{"compound": "Ba₃K", "space_group": "Fm-3m, #225", "method": "PET-MAD-S 1.6 (machine-learned potential)", "energy of mixing from K and Ba in the Im-3m structure [meV/atom]": 109.4}